* lithium magnesium germanate in Pnma: r²SCAN enthalpy of formation -2.36 eV per atom
* CdAl2Se4 in I-42m: r2SCAN+rVV10 enthalpy of formation -0.94 eV per atom
* cubic double perovskite Cs2BiCuBr6: r2SCAN+rVV10 enthalpy of formation -1.27 eV per atom
* hafnium tritelluride in P2_1/m: rev-vdW-DF2 enthalpy of formation -0.62 eV per atom
* C1 N1 V2 in R-3m: r2SCAN+rVV10 enthalpy of formation -0.92 eV per atom
* Cr1 Rh2 Te4 in C2/m: r2SCAN+rVV10 enthalpy of formation -0.43 eV per atom
* ScRuGe in P-62m: r²SCAN enthalpy of formation -0.85 eV per atom
* Bi1 Ca1 Pd6 in P4/mmm: r²SCAN enthalpy of formation -0.39 eV per atom
* Ca1 Ni1 O6 Te1 in P312: r2SCAN+U enthalpy of formation -1.65 eV per atom
* LiCuIn2Se4 in I-4: r2SCAN+rVV10 enthalpy of formation -0.78 eV per atom
* Br6 Na3 Sc1 in P2_1/c: HSE06 enthalpy of formation -1.79 eV per atom
* Cu4 La1 Y2 in Immm: r²SCAN enthalpy of formation -0.20 eV per atom
* tetragonal silicon(IV) sulfide: r²SCAN enthalpy of formation -0.74 eV per atom [expt.: SiS2 (Ibam): formation enthalpy = -250.6 kJ/mol (298 K)]
* CsTh3As4 in R-3m: PBE enthalpy of formation -1.16 eV per atom